Compound; Symmetry; Functional; Remark; Result
Ta3Co4Rh; Cmmm; r2SCAN+rVV10; -; density of states within about 0.4 eV of the Fermi level 0.906 states/eV per atom
BaSrMg2SiGe; Imm2; HSE06; -; "density of states within about 0.4 eV of the Fermi level 0.069 states/eV per atom; energy of mixing from BaSrMg2Si2 and BaSrMg2Ge2 in the P4mm structure 0.144 meV/atom"
hexagonal Laves phase Be2V; -; PBEsol; -; density of states within about 0.4 eV of the Fermi level 0.800 states/eV per atom
Al8As3N5; I-4m2; optB86b-vdW; -; density of states within about 0.4 eV of the Fermi level 0.156 states/eV per atom
Ti2CoN; Cmcm; LDA; -; density of states within about 0.4 eV of the Fermi level 0.870 states/eV per atom
Ti2NbTa3N6; R3; r2SCAN; -; density of states within about 0.4 eV of the Fermi level 0.387 states/eV per atom
Sc3SnC; Pm-3m; r2SCAN; -; "density of states within about 0.4 eV of the Fermi level 0.445 states/eV per atom; shear modulus (Hill average) 87.62 GPa; Young's modulus (Hill average) 206.6 GPa; elastic constant C11 234.5 GPa; elastic constant C12 43.81 GPa; elastic constant C44 82.82 GPa"
Sc2HfZrTi4Sb4; Amm2; r2SCAN+SOC; -; "density of states within about 0.4 eV of the Fermi level 0.791 states/eV per atom; energy of mixing from ScHfTi2Sb2 and ScZrTi2Sb2 in the I4mm structure 0.196 meV/atom"
Ag3In3Te5Se; Cm; r2SCAN; -; "density of states within about 0.4 eV of the Fermi level 0.396 states/eV per atom; shear modulus (Hill average) 20.51 GPa; Young's modulus (Hill average) 54.78 GPa; highest zone-centre vibration of the computed cell 144.5 cm⁻¹; energy of mixing from AgInSe2 and AgInTe2 in the R-3m structure 6.623 meV/atom; Poisson's ratio (Hill average) 0.336"
NbVB8; C2/m; TPSS; -; density of states within about 0.4 eV of the Fermi level 0.305 states/eV per atom
Cd5HgO6; C2/m; r2SCAN; doubtful; density of states within about 0.4 eV of the Fermi level 0.244 states/eV per atom
In2Ga4P3Bi3; P3m1; rev-vdW-DF2; -; density of states within about 0.4 eV of the Fermi level 0.154 states/eV per atom